## monoclinic HfO2 (P2_1/c, monoclinic), Rh(i), charge 0, spin 1/2, about C1 symmetry, nucleus: Hf with 7 O at 2.04 to 2.24 Å, 4.05 Å from the atom with the most spin
r²SCAN on HSE06 geometries results
remark: this charge is never the stable one
site spin magnetisation (Voronoi-cell integration): 0.007 electrons